{"compound": "Y2Au2Sn3", "space_group": "Cmcm, No. 63", "method": "DFT (r2SCAN)", "mean Bader basin volume (Y) [Å³]": 16.8, "mean Bader basin volume (Au) [Å³]": 23.5, "mean Bader basin volume (Sn) [Å³]": 28.4}
{"compound": "Pd4CuIn", "space_group": "C2/m, No. 12", "method": "DFT (r2SCAN)", "energy of formation [eV per atom]": -0.32}